Relaxed structures from a DFT study of Tl on Si's site at the perfect screw dislocation in Si (Fd-3m)

They can include metastable forms and reference structures, such as a clean host or a free molecule. Learned potentials proposed many of the starting structures, and made any amorphous part.

The defect in the dipole's cell (Si575Tl, charge -1), relaxed in r2SCAN:
576
Lattice="20.3435 -18.8596 1.9249 19.8426 18.8596 -1.9245 0 0 15.3992" pbc="T T T"
Si 28.89 9.814 -0.95
Si 13.284 8.965 -0.695
Si 26.655 9.074 -0.728
Si 13.28 6.61 -0.628
Si 15.503 9.775 -0.553
Si 24.411 13.012 -0.571
Si 17.763 5.876 -0.46
Si 24.44 5.925 -0.524
Si 19.973 9.04 -0.491
Si 22.194 9.846 -0.531
Si 15.501 12.134 -0.524
Si 22.188 12.204 -0.482
Si 19.981 6.683 -0.447
Si 17.72 12.936 -0.444
Si 17.791 3.522 -0.319
Si 17.698 15.291 -0.316
Si 19.91 16.106 -0.291
Si 13.569 -0.454 0.049
Si 15.733 0.362 -0.029
Si 39.059 0.385 0.007
Si 19.852 18.458 -0.047
Si 5.598 0.441 0.081
Si 24.651 -3.501 0.397
Si 13.504 -2.813 0.36
Si 28.675 0.637 0.444
Si 5.487 2.785 0.358
Si 34.546 3.506 0.402
Si 26.872 -2.689 0.535
Si 32.345 2.696 0.541
Si 11.319 -3.703 0.645
Si 7.719 3.508 0.608
Si 11.306 -6.022 0.721
Si 7.712 5.882 0.703
Si 29.142 -6.672 0.834
Si 30.014 6.672 0.855
Si 30.021 9.03 0.928
Si 9.055 -6.687 1.048
Si 9.926 6.65 1.049
Si 9.927 9.013 0.969
Si 31.367 -5.918 1.192
Si 27.755 6.033 1.197
Si 12.166 9.746 1.195
Si 25.544 9.854 1.244
Si 31.351 -3.554 1.268
Si 12.205 2.677 1.349
Si 27.743 3.72 1.281
Si 14.411 5.842 1.343
Si 25.543 12.217 1.304
Si 6.764 -2.665 1.38
Si 16.632 6.645 1.44
Si 23.323 6.708 1.41
Si 16.626 9.002 1.388
Si 23.317 9.066 1.377
Si 18.846 9.807 1.433
Si 14.381 12.914 1.392
Si 4.544 -3.485 1.501
Si 33.577 -2.791 1.52
Si 25.566 2.796 1.545
Si 14.426 3.484 1.491
Si 21.103 5.904 1.486
Si 18.838 12.162 1.474
Si 21.056 12.969 1.466
Si 10.286 -0.551 1.603
Si 18.914 2.736 1.64
Si 21.125 3.547 1.619
Si 21.029 15.323 1.604
Si 33.524 -0.441 1.827
Si 23.306 -0.381 1.935
Si 2.199 0.417 1.906
Si 12.405 0.353 1.883
Si 18.984 0.385 1.903
Si 25.461 0.434 1.856
Si 35.734 0.359 1.933
Si 16.779 -0.433 1.954
Si 6.679 -0.34 2.027
Si 19.158 -16.122 2.181
Si 21.369 -15.306 2.202
Si 21.279 -3.539 2.21
Si 16.832 -2.786 2.186
Si 21.349 -12.95 2.333
Si 19.091 -6.696 2.339
Si 21.307 -5.892 2.349
Si 14.62 -3.59 2.291
Si 23.487 -2.723 2.255
Si 35.665 2.706 2.271
Si 4.362 3.575 2.284
Si 16.895 -12.204 2.375
Si 23.567 -12.147 2.408
Si 16.883 -9.851 2.426
Si 23.567 -9.789 2.44
Si 19.102 -9.05 2.382
Si 14.632 -5.944 2.421
Si 14.677 -13.001 2.472
Si 25.791 -6.625 2.51
Si 10.155 -2.774 2.513
Si 12.414 -9.09 2.627
Si 25.786 -8.981 2.576
Si 12.417 -6.742 2.633
Si 28.038 -3.487 2.576
Si 31.159 3.503 2.573
Si 28.028 -5.857 2.697
Si 8.815 2.866 2.654
Si 31.151 5.861 2.71
Si 8.712 0.561 2.931
Si 28.754 0.613 2.884
Si 28.891 9.832 2.907
Si 7.934 -5.867 3.039
Si 11.061 5.846 3.042
Si 32.516 -6.767 3.107
Si 28.905 2.917 3.125
Si 7.947 -3.498 3.156
Si 30.249 -2.762 3.201
Si 11.062 3.481 3.182
Si 13.288 6.624 3.231
Si 26.649 6.742 3.173
Si 13.284 8.982 3.164
Si 26.655 9.092 3.156
Si 24.433 5.936 3.337
Si 15.506 9.779 3.297
Si 22.192 9.839 3.317
Si 15.501 12.136 3.326
Si 24.408 13.001 3.268
Si 34.707 -3.586 3.437
Si 17.757 5.869 3.388
Si 19.976 6.677 3.4
Si 19.97 9.034 3.357
Si 22.187 12.197 3.365
Si 17.72 12.939 3.408
Si 3.395 -2.717 3.483
Si 15.565 2.695 3.474
Si 17.78 3.512 3.527
Si 24.448 3.58 3.462
Si 17.696 15.295 3.537
Si 36.924 -2.784 3.551
Si 22.238 2.77 3.569
Si 19.908 16.107 3.563
Si 26.732 -0.328 3.736
Si 3.246 -0.377 3.819
Si 36.902 -0.43 3.797
Si 15.605 0.353 3.829
Si 22.262 0.42 3.841
Si 39.101 0.385 3.844
Si 19.852 18.458 3.833
Si 13.38 -0.461 3.931
Si 20.082 -0.402 3.864
Si 5.41 0.437 3.897
Si 32.503 0.363 3.854
Si 22.496 -16.093 4.1
Si 18.037 -15.343 4.143
Si 17.95 -3.57 4.127
Si 20.159 -2.754 4.105
Si 30.376 -0.538 4.125
Si 24.636 -3.483 4.242
Si 13.491 -2.804 4.209
Si 5.475 2.795 4.209
Si 18.012 -12.986 4.28
Si 24.689 -12.93 4.335
Si 20.231 -12.178 4.269
Si 20.223 -9.821 4.309
Si 15.755 -6.725 4.335
Si 22.439 -6.656 4.299
Si 17.973 -5.924 4.258
Si 34.524 3.489 4.256
Si 13.542 -12.235 4.441
Si 15.759 -9.081 4.368
Si 22.445 -9.016 4.35
Si 24.661 -5.847 4.392
Si 26.855 -2.66 4.357
Si 32.301 2.685 4.399
Si 26.912 -12.149 4.505
Si 13.54 -9.884 4.507
Si 26.913 -9.794 4.517
Si 11.259 -3.526 4.46
Si 7.659 3.685 4.493
Si 11.266 -5.9 4.558
Si 7.671 6.003 4.567
Si 29.149 -6.683 4.685
Si 30.016 6.662 4.7
Si 29.142 -9.042 4.762
Si 9.931 9.023 4.817
Si 30.018 9.023 4.774
Si 9.05 -6.666 4.907
Si 9.924 6.666 4.893
Si 31.403 -6.019 5.005
Si 27.791 5.917 5.049
Si 31.41 -3.695 5.07
Si 27.797 3.553 5.147
Si 12.164 9.768 5.059
Si 25.526 9.884 5.1
Si 6.773 -2.696 5.2
Si 12.215 2.646 5.228
Si 14.413 5.822 5.193
Si 16.627 8.999 5.238
Si 23.31 9.07 5.23
Si 25.528 12.235 5.162
Si 14.385 12.912 5.246
Si 4.551 -3.502 5.339
Si 14.436 3.462 5.347
Si 21.094 5.909 5.337
Si 16.633 6.64 5.291
Si 23.311 6.713 5.264
Si 18.85 9.805 5.282
Si 18.844 12.162 5.322
Si 21.064 12.971 5.315
Si 33.597 -2.808 5.372
Si 25.572 2.795 5.389
Si 8.693 0.531 5.451
Si 18.904 2.737 5.488
Si 21.114 3.554 5.47
Si 21.04 15.328 5.451
Si 6.574 -0.372 5.732
Si 33.659 -0.448 5.691
Si 18.957 0.386 5.737
Si 25.648 0.446 5.667
Si 16.771 -0.435 5.762
Si 23.434 -0.37 5.765
Si 2.21 0.416 5.807
Si 35.83 0.36 5.768
Si 12.302 0.322 5.878
Si 19.171 -16.123 6.028
Si 21.381 -15.313 6.049
Si 16.824 -2.785 6.028
Si 14.614 -3.594 6.137
Si 21.286 -3.53 6.064
Si 23.5 -2.714 6.113
Si 35.677 2.701 6.111
Si 4.361 3.574 6.14
Si 21.357 -12.957 6.182
Si 16.884 -12.212 6.229
Si 19.1 -9.05 6.235
Si 19.093 -6.694 6.193
Si 21.312 -5.886 6.201
Si 14.662 -13.013 6.33
Si 23.575 -12.153 6.258
Si 16.879 -9.855 6.279
Si 23.568 -9.797 6.289
Si 14.631 -5.948 6.263
Si 25.794 -9.015 6.419
Si 12.408 -6.73 6.436
Si 25.788 -6.652 6.354
Si 28.007 -3.5 6.397
Si 8.823 2.753 6.36
Si 31.125 3.482 6.442
Si 12.407 -9.086 6.45
Si 28.013 -5.868 6.539
Si 10.164 -2.883 6.507
Si 30.359 -0.577 6.645
Si 31.133 5.852 6.562
Si 10.267 -0.578 6.782
Si 28.889 9.82 6.753
Si 7.917 -5.86 6.899
Si 30.258 -2.888 6.914
Si 11.043 5.844 6.884
Si 32.508 -6.739 6.987
Si 7.916 -3.496 7.036
Si 11.031 3.476 7.004
Si 26.646 6.742 6.976
Si 13.289 8.954 7
Si 26.651 9.087 6.979
Si 28.905 2.78 7.07
Si 13.283 6.602 7.069
Si 15.504 9.773 7.146
Si 24.41 13.014 7.133
Si 17.762 5.877 7.243
Si 24.434 5.932 7.178
Si 19.972 9.041 7.211
Si 22.194 9.847 7.171
Si 15.502 12.132 7.178
Si 22.188 12.205 7.22
Si 34.713 -3.593 7.295
Si 3.415 -2.72 7.327
Si 15.581 2.703 7.336
Si 24.448 3.577 7.309
Si 19.98 6.684 7.256
Si 17.722 12.933 7.255
Si 36.924 -2.785 7.408
Si 22.236 2.769 7.41
Si 17.79 3.523 7.384
Si 17.699 15.288 7.387
Si 19.911 16.104 7.409
Si 32.395 0.319 7.569
Si 22.275 0.415 7.645
Si 3.381 -0.376 7.681
Si 20.072 -0.402 7.691
Si 26.64 -0.372 7.691
Si 36.889 -0.434 7.674
Si 15.732 0.362 7.676
Si 39.075 0.386 7.703
Si 19.858 18.457 7.653
Si 13.568 -0.453 7.752
Si 5.603 0.441 7.781
Si 28.754 0.551 7.924
Si 22.494 -16.091 7.962
Si 18.044 -15.34 7.986
Si 17.942 -3.565 7.975
Si 20.153 -2.753 7.952
Si 18.014 -12.986 8.126
Si 20.232 -12.18 8.114
Si 22.438 -6.663 8.148
Si 17.965 -5.922 8.107
Si 24.641 -3.504 8.092
Si 13.504 -2.812 8.062
Si 5.489 2.785 8.057
Si 34.524 3.466 8.094
Si 24.692 -12.93 8.194
Si 20.224 -9.824 8.157
Si 15.751 -9.083 8.218
Si 22.444 -9.02 8.198
Si 15.746 -6.726 8.186
Si 24.66 -5.863 8.239
Si 26.861 -2.696 8.228
Si 32.303 2.645 8.221
Si 13.524 -12.231 8.294
Si 11.319 -3.701 8.346
Si 7.72 3.507 8.306
Si 26.907 -12.13 8.403
Si 13.523 -9.866 8.354
Si 26.91 -9.78 8.394
Si 11.306 -6.02 8.423
Si 7.712 5.881 8.401
Si 29.146 -6.675 8.531
Si 29.146 -9.038 8.613
Si 30.015 6.67 8.555
Si 30.021 9.029 8.627
Si 9.054 -6.682 8.749
Si 9.926 6.65 8.747
Si 9.926 9.013 8.667
Si 31.371 -5.926 8.863
Si 31.366 -3.561 8.94
Si 27.761 6.008 8.881
Si 12.168 9.743 8.88
Si 27.754 3.689 8.959
Si 14.409 5.843 9.046
Si 25.544 9.856 8.951
Si 25.543 12.219 9.008
Si 6.763 -2.664 9.081
Si 12.204 2.678 9.05
Si 16.631 6.646 9.141
Si 23.323 6.71 9.114
Si 16.624 9.003 9.09
Si 23.317 9.068 9.08
Si 18.845 9.808 9.135
Si 14.377 12.915 9.09
Si 4.544 -3.484 9.204
Si 33.589 -2.806 9.22
Si 25.568 2.794 9.235
Si 14.425 3.486 9.194
Si 21.103 5.905 9.188
Si 18.836 12.163 9.176
Si 21.055 12.969 9.168
Si 10.285 -0.55 9.304
Si 18.916 2.736 9.343
Si 21.127 3.548 9.323
Si 21.027 15.323 9.306
Si 33.509 -0.458 9.499
Si 25.501 0.434 9.545
Si 23.335 -0.381 9.621
Si 2.203 0.416 9.605
Si 12.403 0.354 9.585
Si 18.985 0.385 9.611
Si 35.726 0.355 9.599
Si 16.78 -0.433 9.659
Si 6.679 -0.339 9.729
Si 19.162 -16.122 9.881
Si 21.372 -15.306 9.902
Si 21.281 -3.54 9.91
Si 16.832 -2.786 9.888
Si 21.349 -12.951 10.033
Si 19.088 -6.702 10.038
Si 21.306 -5.895 10.048
Si 14.62 -3.59 9.992
Si 23.492 -2.724 9.957
Si 35.658 2.698 9.968
Si 4.363 3.574 9.983
Si 16.88 -12.223 10.075
Si 23.567 -12.149 10.107
Si 16.874 -9.864 10.126
Si 23.566 -9.792 10.139
Si 19.096 -9.059 10.082
Si 14.632 -5.945 10.122
Si 14.656 -13.029 10.169
Si 25.79 -6.632 10.209
Si 10.154 -2.773 10.214
Si 12.413 -9.092 10.327
Si 25.785 -8.986 10.275
Si 12.417 -6.743 10.333
Si 28.04 -3.502 10.266
Si 31.155 3.478 10.269
Si 28.026 -5.868 10.394
Si 28.797 0.562 10.405
Si 8.814 2.867 10.355
Si 31.151 5.843 10.404
Si 8.712 0.562 10.633
Si 28.893 9.827 10.608
Si 7.934 -5.865 10.741
Si 11.059 5.85 10.742
Si 32.516 -6.774 10.789
Si 28.91 2.853 10.792
Si 7.946 -3.497 10.858
Si 30.262 -2.802 10.859
Si 11.061 3.483 10.883
Si 13.284 6.633 10.93
Si 26.664 6.717 10.869
Si 13.278 8.994 10.864
Si 26.662 9.074 10.853
Si 24.44 5.932 11.035
Si 15.503 9.782 10.998
Si 22.191 9.84 11.018
Si 15.494 12.139 11.028
Si 24.407 13.003 10.97
Si 17.756 5.87 11.089
Si 19.976 6.678 11.102
Si 19.969 9.035 11.058
Si 22.186 12.197 11.066
Si 17.713 12.942 11.108
Si 34.7 -3.585 11.154
Si 3.393 -2.716 11.185
Si 15.565 2.697 11.175
Si 17.78 3.513 11.229
Si 24.46 3.576 11.161
Si 17.69 15.298 11.24
Si 36.919 -2.787 11.25
Si 22.249 2.767 11.268
Si 19.902 16.108 11.264
Si 26.792 -0.341 11.404
Si 3.243 -0.376 11.522
Si 36.886 -0.433 11.482
Si 32.511 0.35 11.523
Si 15.604 0.355 11.531
Si 22.296 0.416 11.538
Si 39.089 0.382 11.532
Si 19.835 18.459 11.53
Si 30.391 -0.569 11.618
Si 13.379 -0.46 11.632
Si 20.105 -0.402 11.562
Si 5.408 0.437 11.599
Si 22.497 -16.094 11.8
Si 18.031 -15.348 11.839
Si 17.954 -3.571 11.827
Si 20.165 -2.754 11.806
Si 24.649 -3.488 11.94
Si 13.49 -2.805 11.91
Si 5.474 2.795 11.909
Si 18.007 -12.991 11.979
Si 24.689 -12.933 12.034
Si 20.226 -12.182 11.967
Si 20.22 -9.824 12.008
Si 22.442 -9.02 12.049
Si 15.756 -6.728 12.034
Si 22.438 -6.659 11.997
Si 17.974 -5.925 11.958
Si 34.515 3.477 11.956
Si 13.538 -12.246 12.141
Si 15.757 -9.085 12.067
Si 24.66 -5.854 12.091
Si 26.873 -2.673 12.058
Si 32.294 2.665 12.099
Si 26.911 -12.152 12.204
Si 13.539 -9.892 12.205
Si 26.911 -9.798 12.216
Si 11.258 -3.528 12.16
Si 7.659 3.686 12.194
Si 11.266 -5.902 12.258
Si 7.671 6.004 12.268
Si 29.147 -6.686 12.386
Si 30.023 6.646 12.4
Si 29.14 -9.043 12.46
Si 9.929 9.028 12.519
Si 30.02 9.011 12.472
Si 9.051 -6.669 12.606
Si 9.923 6.669 12.594
Si 31.409 -6.035 12.686
Si 27.807 5.878 12.743
Si 31.406 -3.724 12.758
Si 27.818 3.502 12.849
Si 12.159 9.781 12.763
Si 25.53 9.875 12.794
Si 6.772 -2.695 12.901
Si 12.214 2.648 12.927
Si 14.409 5.83 12.893
Si 16.625 9.001 12.937
Si 23.313 9.067 12.929
Si 25.53 12.228 12.858
Si 14.377 12.919 12.948
Si 4.55 -3.501 13.04
Si 14.434 3.468 13.046
Si 21.098 5.907 13.035
Si 16.631 6.642 12.991
Si 23.316 6.709 12.963
Si 18.848 9.807 12.982
Si 18.841 12.164 13.021
Si 21.061 12.973 13.014
Si 33.576 -2.793 13.08
Si 25.584 2.785 13.088
Si 8.692 0.532 13.153
Si 18.909 2.736 13.186
Si 21.12 3.552 13.167
Si 21.038 15.33 13.15
Si 6.573 -0.371 13.433
Si 33.643 -0.425 13.406
Si 18.967 0.384 13.432
Si 25.708 0.441 13.359
Si 16.778 -0.436 13.458
Si 23.478 -0.372 13.463
Si 2.198 0.415 13.506
Si 35.822 0.358 13.456
Si 12.3 0.323 13.577
Si 19.165 -16.128 13.726
Si 21.375 -15.319 13.747
Si 16.825 -2.786 13.726
Si 14.615 -3.596 13.835
Si 21.296 -3.529 13.763
Si 23.514 -2.716 13.812
Si 35.673 2.701 13.813
Si 4.358 3.573 13.84
Si 21.351 -12.964 13.88
Si 16.881 -12.216 13.928
Si 19.099 -9.052 13.934
Si 19.095 -6.695 13.892
Si 21.315 -5.886 13.9
Si 14.659 -13.023 14.03
Si 23.568 -12.164 13.956
Si 16.878 -9.858 13.978
Si 23.557 -9.812 13.988
Si 14.631 -5.95 13.962
Si 12.407 -9.092 14.149
Si 25.78 -9.037 14.12
Si 12.408 -6.734 14.134
Si 25.767 -6.684 14.052
Si 27.983 -3.558 14.108
Si 8.823 2.754 14.06
Si 27.981 -5.905 14.239
Si 10.164 -2.884 14.206
Si 31.121 3.462 14.157
Tl 30.276 -0.554 14.272
Si 31.135 5.835 14.266
Si 10.267 -0.578 14.482
Si 7.918 -5.863 14.598
Si 30.228 -3.071 14.62
Si 11.043 5.846 14.584
Si 32.498 -6.724 14.694
Si 7.916 -3.498 14.735
Si 11.03 3.478 14.704
Si 26.655 6.726 14.668
Si 28.896 2.791 14.828
Si 34.7 -3.585 14.995
Si 3.413 -2.718 15.026
Si 15.582 2.703 15.032
Si 24.455 3.57 15.008
Si 36.913 -2.781 15.109
Si 22.241 2.766 15.108
Si 22.289 0.412 15.335
Si 32.489 0.404 15.332
Si 3.374 -0.375 15.379
Si 20.082 -0.403 15.384
Si 26.642 -0.357 15.433
Si 36.868 -0.43 15.377
Si 20.157 -2.753 15.649
Si 22.489 -16.091 15.662
Si 18.039 -15.34 15.684
Si 17.945 -3.565 15.672
Si 18.015 -12.985 15.825
Si 20.232 -12.18 15.812
Si 22.438 -6.662 15.849
Si 17.966 -5.922 15.806
Si 24.69 -12.932 15.894
Si 20.224 -9.824 15.857
Si 15.751 -9.083 15.918
Si 22.444 -9.02 15.897
Si 15.746 -6.726 15.884
Si 24.66 -5.863 15.937
Si 13.524 -12.235 15.996
Si 26.905 -12.131 16.104
Si 13.523 -9.87 16.053
Si 26.908 -9.782 16.096
Si 29.144 -9.034 16.316
